First-principles data

C2H8MgN2O4S2 [P21/c], at 2 GPa; HSE06+D3; computed smallest direct gap 5.437 eV
indium copper sulfide InCuS2 [R-3m, No. 166]; B1WC; computed smallest direct gap 2.262 eV [observed: InCuS2 (chalcopyrite, I-42d): band gap 1.5 eV]
YF3 (yttrium fluoride) [Pmmn, No. 59]; LDA; computed smallest direct gap 6.865 eV
C10H12N2 [P21/c], at 2 GPa; evGW@r2SCAN; computed smallest direct gap 6.640 eV
LaF3 (lanthanum fluoride) [P6_3/mmc, No. 194]; HSE06; computed smallest direct gap 9.652 eV; median energy of the optical transitions 15.00 eV [observed: LaF3 (P-3c1): band gap 9.7 eV]
C10H4I2N4S4 [P2_1/c, No. 14]; LDA; computed smallest direct gap 0.989 eV
sulvanite Cu3VS4 [P-43m]; MVS; computed smallest direct gap 1.541 eV
CaAgTeF [P4/nmm, No. 129], -0.5% uniaxial deformation along [001]; SCAN; computed smallest direct gap 1.682 eV
C3H3BrO2 [Cmc2_1, No. 36]; PBEsol+D4; computed smallest direct gap 2.939 eV
Pb3HgSe2Te2 [R-3m]; r2SCAN; computed smallest direct gap 0.935 eV
HgZrF6 [P-31c]; HSE06; computed smallest direct gap 5.861 eV
CdGaAsSe [R3m]; HSE06; computed smallest direct gap 1.012 eV
H8TiN2F6 [P-3m1, No. 164], external pressure of 1 GPa; r2SCAN; computed smallest direct gap 5.598 eV
MgK2SiTeSe3 [Cm, No. 8], using the MgTl2SiTeSe3 cell parameters; HSE06; computed smallest direct gap 3.159 eV; hole mass (harmonic mean over directions) 0.734 m_e; median energy of the optical transitions 6.431 eV
Mg2CdZn2Te5 [I-4m2]; MN15; computed smallest direct gap 3.072 eV
C11H7AuIN [P-1], at 8 GPa; HSE03; computed smallest direct gap 2.568 eV